DFT results

Crystal & Space group & Case & Theory & Ionization potential [eV] \\
\hline
α-quartz GeO2 & P3221 & (0001) surface, 9.5 Å film & DFT (PBEsol) & 8.2 \\
ordered In$_{0.5}$Ga$_{0.5}$Te & - & 2D sheet & DFT (PBEsol) & 5.4 \\